DFT results

Crystal; Space group; Case; Theory; Substitution energy E_sub [eV]
Nb2Tl5S4Br9; C2/m; Cd substituting for Tl (6-fold site), 1 in 10; GGA-PBEsol; 1.27